Computed values

RuN2 (Pnnm), (001) surface, 4.0 Å thick film; r²SCAN+SOC; calculated electronic band gap 0.00 eV
B2 TiCo (Pm-3m), Bi substituting for Ti, 1 in 16; DFT (PBEsol); mean density of states in a window of roughly ±0.4 eV centred on E_F 1.130 states/eV per atom; spin polarization near the Fermi level 6.52 %; net spin magnetisation per cell 11.19 μB; largest local spin magnetic moment μ_spin 0.856 μB
β-GaAgO2, (010) surface, 10.6 Å thick film; EV93; EA 4.52 eV
Y2ZnIn (P4/mmm), (110) surface, 10.1 Å film; DFT-LDA (remark: doubtful: it includes the strain energy of another functional's geometry); surface energy per unit area 1.24 J/m²
Zn3Ca2 (Immm), (100) surface, 4.4 Å thick film; r2SCAN meta-GGA (remark: doubtful); mean density of states in a window of roughly ±0.2 eV centred on E_F 0.960 states/eV per atom
ZrRuAl (P31m), Zn substituting for Al, 1 in 9; MS-PBEl (remark: doubtful: it includes the strain energy of another functional's geometry); energy of substitution 0.82 eV
Pt2AgB (R3m), (11-20) surface, 7.6 Å film; DFT (PBEsol); surface energy per unit area 1.54 J/m²
WFe2Al (P4/mmm), (110) surface, 16.1 Å film; r2SCAN meta-GGA; mean density of states in a window of roughly ±0.2 eV centred on E_F 0.532 states/eV per atom
Zr5In3 (Fmmm), (110) surface, 7.6 Å film; r²SCAN+rVV10 (remark: doubtful: it includes the strain energy of another functional's geometry); surface energy per unit area 1.63 J/m²
CrPS3Te (C2/m), two-dimensional crystal, 2-layer-thick film; r2SCAN meta-GGA; largest local spin magnetic moment μ_spin 2.891 μB
FeKCl3 (C2/m); PBEsol+DMFT; calculated electronic band gap 3.13 eV
Al4OsFe (Pmc2_1); r2SCAN meta-GGA; ΔE_f -0.33 eV atom⁻¹